First-principles data

formula  space group  system  theory  remark  result
magnesium cadmium telluride (Mg3CdTe4)  P-43m  point defect Gd(Cd), ordered alloy  DD-RSH-CAM  spin-orbit coupling matters here, and is left out; a lower state may be missing; a charge may not be stable; this method missed its lab check; 4f levels left out  transition level above valence band (+1/0) 3.13 eV; transition level below conduction band (+1/0) 0.23 eV; transition level above valence band (0/-1) 3.21 eV; transition level below conduction band (0/-1) 0.15 eV
trigonal lithium niobate  -  point defect Sc(Nb)  DD-RSH-CAM  less sure for a partly filled d or f shell  transition level above valence band (+2/+1) 2.00 eV; transition level below conduction band (+2/+1) 4.19 eV